DFT results

Formula & Space group & Case & Functional & Result \\
\hline
K2CuNbSe4 & Fddd, orthorhombic & gap: HSE06, wavelength: 589, thickness: 500 & r2SCAN with independent particles and HSE06's gap, at 589 nm & sub-direct-gap refractive index n(589 nm) 2.55; birefringence at 589 nm (if below the direct band gap) 0.299 \\
Sr3Zn4Al2 & C2/m, monoclinic & - & DFT-PBEsol & bulk modulus B 42 GPa \\
MgIn2O4 & P4122 & temperature: 900, bands: hse06, carriers: electrons, doping: 19 & r2SCAN's bands fitted to HSE06's (with spin-orbit coupling) & electronic band gap used (HSE06 hybrid functional, spin-orbit effects included) 3.06 eV \\
SrWN3 & P21/c & temperature: 300, grain: 20 & r2SCAN+rVV10 & max. principal κ_L (300 K, BTE, r2SCAN) 3.19 W/mK; κ_L (avg., isotopically pure, 300 K, r2SCAN-BTE) 2.21 W/mK; four-phonon scattering fraction for heat-carrying modes at room temperature from the Boltzmann transport equation with r2SCAN 11.2 %; MFP below which phonons contribute 50% of κ_lat at room temperature (r²SCAN, BTE) 11.7 nm; a-axis lattice thermal conductivity at room temperature (r2SCAN, phonon BTE) 1.98 W/mK; b-axis κ_l at room temperature obtained by solving the BTE with the r²SCAN functional 1.53 W/mK \\